Computed values

* MoNbLi₂O₄ (P-6m2): DFT (r2SCAN) total magnetic moment per atom 0.0 μB/atom
* Ta3WMo2N2 (P4mm): DFT (PBE) total magnetic moment per atom 0.0 μB/atom
* Ir₂Li₃Si₆ (P3m1): DFT (r2SCAN) total magnetic moment per atom 0.0 μB/atom
* Ga₂Ni₁₃Ca₅ (P-3m1): r2SCAN+rVV10 (remark: the magnetic order is undecided) total magnetic moment per atom 0.1 μB/atom